Calculated properties

compound  symmetry  method  states at the Fermi level per eV per atom of its element (Ge 4p)
GaLaCaGe  Amm2  r2SCAN  0.083